formula	space group	system	functional	result	experimental value
Ti4Pt2B9	P3m1, #156	spin polarisation off	r2SCAN meta-GGA	ρ_calc 7.95 g/cm3; cohesive energy E_c 6.60 eV per atom; N(E_F) 0.101 per eV per atom	-
Cs5Cd4As2Te2I3	P4/mmm	-	r2SCAN+rVV10	ρ_calc 5.26 g/cm3; energy above the lowest-energy combination of other phases -8 meV per atom; cohesive energy E_c 2.62 eV per atom	-
CsC8Bi3	P21/m	-	r2SCAN+rVV10	ρ_calc 5.54 g/cm3; energy above the lowest-energy combination of other phases 51 meV per atom; cohesive energy E_c 5.89 eV per atom; N(E_F) 0.13 per eV per atom	-
zinc-blende BeS	F-43m	-	r2SCAN meta-GGA	ρ_calc 2.36 g/cm3; energy above the lowest-energy combination of other phases -1222 meV per atom; cohesive energy E_c 4.60 eV per atom	density 2.36 g/cm³ (ZnS type), cohesive energy 199.7 kcal/mol
Ca4HfO6	R-3c	-	r2SCAN meta-GGA	ρ_calc 4.82 g/cm3; energy above the lowest-energy combination of other phases 130 meV per atom; cohesive energy E_c 6.17 eV per atom	-
Cu3Al	Pmmn	-	r2SCAN+rVV10	ρ_calc 7.58 g/cm3; energy above the lowest-energy combination of other phases -2 meV per atom; cohesive energy E_c 4.23 eV per atom; N(E_F) 0.32 per eV per atom	-
La2Ru3Ge5	Ibam, #72	-	r2SCAN meta-GGA	ρ_calc 8.40 g/cm3; energy above the lowest-energy combination of other phases 14 meV per atom; cohesive energy E_c 5.30 eV per atom; N(E_F) 0.18 per eV per atom	-
Lu2Mg5O8	I4/mmm, #139	-	r2SCAN meta-GGA	ρ_calc 5.95 g/cm3; energy above the lowest-energy combination of other phases 184 meV per atom; cohesive energy E_c 5.75 eV per atom	-
Ag15In8Ga8MoTe16Se16	P2, #3	-	r2SCAN+rVV10	ρ_calc 5.84 g/cm3; energy above the lowest-energy combination of other phases 79 meV per atom; cohesive energy E_c 3.20 eV per atom; N(E_F) 0.00 per eV per atom	-
Ca2TeO5	Pnma, #62	-	r2SCAN meta-GGA	ρ_calc 4.64 g/cm3; energy above the lowest-energy combination of other phases 82 meV per atom; cohesive energy E_c 4.88 eV per atom	-
Rh (rhodium metal)	Cmcm, #63	-	r2SCAN meta-GGA	ρ_calc 12.26 g/cm3; energy above the lowest-energy combination of other phases 76 meV per atom; cohesive energy E_c 5.36 eV per atom; N(E_F) 1.40 per eV per atom	Rh (Fm-3m): cohesive energy 556 kJ/mol, or 5.76 eV per atom (enthalpy of atomization); Rh (fcc, Fm-3m): density 12420 kg/m³
LaSi (lanthanum monosilicide)	I41/amd, #141	-	revTPSS	ρ_calc 5.51 g/cm3; N(E_F) 1.03 per eV per atom	LaSi (Pnma): density 5.43 g/cm³ (X-ray)